Calculated properties

With DFT (r2SCAN), we obtain for As$_2$CaNiRh (space group I$\bar{4}$m2) a real part of the dielectric constant at a wavelength of 633 nm of 2.8 and an imaginary dielectric function ε$_2$(633 nm) of 14.

With DFT (r2SCAN), we obtain for BaGe$_2$PtRh (space group I$\bar{4}$m2) a real part of the dielectric constant at a wavelength of 633 nm of -0.84 and an imaginary dielectric function ε$_2$(633 nm) of 15.